Simulation summary

InGaTe2 in I4/mcm, (101) surface, 13.0 Å film by r2SCAN meta-GGA -> electron affinity 4.1 eV
monoclinic Cr2Ag2SbS6 in C2/m by MACE-MPA-0 (machine-learned potential) -> bulk modulus 52 GPa
trigonal VSn3Se8 in P-3m1 by BEEF-vdW -> formation energy -0.4 eV per atom
cubic MnRhPtAl in F-43m by DFT (PBEsol) -> lowest optical phonon at the zone centre (negative if imaginary) 147.5 cm⁻¹
monoclinic Ba3Au2Ge4 in C2/m, neutral He at an interstitial site (He_{i}), 27-atom supercell, elemental reference states by r²SCAN+SOC (remark: doubtful: it includes the strain energy of another functional's geometry) -> formation energy 0.8 eV
tetragonal SrIn6Ga2 in P4/mmm by vdW-DF2 -> density of states within about 0.4 eV of the Fermi level 0.448 states/eV per atom
tetragonal Ba4SnF10 in I4/m by SevenNet-l3i5 (machine-learned potential) -> lowest optical phonon at the zone centre (negative if imaginary) -84.72 cm⁻¹
hexagonal TiCu2 in P63/mmc by r2SCAN meta-GGA -> magnetic moment 0.6 μB per atom
monoclinic Nb2Pt3 in C2/m, Fe-on-Pt substitution (Fe_{Pt}) (next to 8 Nb and 4 Pt), substitution level 1/21 by DFT (PBEsol) -> density of states within about 0.4 eV of the Fermi level 0.681 states/eV per atom
tetragonal BaZnAl3 in I4mm, neutral native Al interstitial (Al_{i}), 45-atom supercell, elemental reference states by DFT (PBEsol) -> formation energy 1.5 eV
tetragonal RuPt4Cu2Al in P4/mmm, neutral Cu monovacancy (V_{Cu}) (next to 4 Al and 8 Pt), 32-atom supercell, elemental reference states by HSE06 hybrid DFT (remark: doubtful: it includes the strain energy of another functional's geometry) -> formation energy 1.0 eV
hexagonal Pd2AuZn6 in P-62m by r2SCAN meta-GGA -> formation energy -0.3 eV per atom
triclinic NbReS4 in P-1 by DFT-LDA -> density of states within about 0.4 eV of the Fermi level 0.378 states/eV per atom
monoclinic KLaGeSe4 in P21, Cl-on-Se substitution (Cl_{Se}) (site 4 of 4), substitution level 1/16 by HSE06 hybrid DFT -> calculated widest gap near the Fermi level 1.803 eV, calculated gap between filled and empty levels 0.000 eV
Fe2P-type Pd2Si, Re-on-Si substitution (Re_{Si}) (site 2 of 2), doped with 16.7% rhenium by r2SCAN meta-GGA -> density of states within about 0.4 eV of the Fermi level 0.379 states/eV per atom
orthorhombic Hg4ZnSe4Te in Imm2 by PET-OMAD-S (machine-learned potential) -> volume 29 Å³ per atom
Sr2Zr3O8 in C2/m, (110) surface, 5.6 Å film by HSE06 hybrid DFT -> ionization energy 6.5 eV
cubic Pt6CuSb in Fm-3m, Bi-on-Sb substitution (Bi_{Sb}), substitution level 1/4 by DFT (PBEsol) -> density of states within about 0.4 eV of the Fermi level 0.746 states/eV per atom
tetragonal Ti5WZn2 in I4/mmm, Hf-on-Ti substitution (Hf_{Ti}) (next to 8 Ti, 2 W and 4 Zn), substitution level 1/20 by HSE06 hybrid DFT -> density of states within about 0.4 eV of the Fermi level 0.807 states/eV per atom
orthorhombic In4PAs3 in Pmn21, (100) slab, film thickness 8.5 Å by HSE06 hybrid DFT -> electron affinity 3.8 eV
CdHg2Te3 in I-4m2 by PET-OMAD-S (machine-learned potential) -> volume 35 Å³ per atom
cubic V3Si in Fm-3m by DFT (PBEsol) -> lattice constant a 5.862 Å, density 5.965 g/cm³, mean distance to the nearest neighbour 2.538 Å, mean distance from V to its 8 nearest neighbours 2.538 Å; vs measured: V3Si (Pm-3n): density 5.74 g/cm³ (specific gravity)
trigonal GaAlPAs in P3m1 by evGW0@r²SCAN -> calculated band gap 2.0 eV
tetragonal TaGeSb in P4/nmm, (100) slab, film thickness 7.4 Å by PET-OMAD-S (machine-learned potential) -> surface energy 1.6 J/m²
hexagonal Nb2PtAl3 in P63/mmc, (10-10) slab, film thickness 13.5 Å by r2SCAN meta-GGA -> work function 4.0 eV
orthorhombic Mo12Ir2PtAl in Pmm2 by DFT-LDA -> density of states within about 0.4 eV of the Fermi level 0.897 states/eV per atom
orthorhombic Lu4S3O4 in Amm2 by SCAN (remark: doubtful: it includes the strain energy of another functional's geometry) -> formation energy -3.1 eV per atom
cubic BaCuSi in P213, (001) slab, film thickness 9.8 Å by HSE06 hybrid DFT -> calculated band gap 0.0 eV
tetragonal Ti2Nb2Mo2CoCu in P-4m2 by r2SCAN meta-GGA -> calculated band gap 0.0 eV
monoclinic MnRh3Pt in P21/m by PET-OMat-S (machine-learned potential) (remark: not the ground state) -> volume 14 Å³ per atom
tetragonal ScPtCu in I4mm, (100) slab, film thickness 8.4 Å by WC -> surface energy 2.1 J/m²
Sc5In3N8 in Pmmm, neutral Sc vacancy (site 2 of 2), 32-atom cell, from the pure elements by rMS-RPBEl (remark: doubtful: it includes the strain energy of another functional's geometry) -> formation energy 8.9 eV